First-principles data

| formula | case | functional | remark | ⁹¹Zr quadrupole coupling constant C<sub>Q</sub> [MHz] | atomic spin population (Voronoi partitioning) [electrons] |
|---|---|---|---|---|---|
| monoclinic ZrO<sub>2</sub> | Ga<sub>Zr</sub>-Ta<sub>Zr</sub> complex, charge +1, spin 1/2, about C1 symmetry, nucleus: Zr with 7 O at 2.04 to 2.30 Å, 2.3 Å from the atom with the most spin | r²SCAN on HSE06 geometries | a lower, rearranged state exists | -27.7 | -0.012 |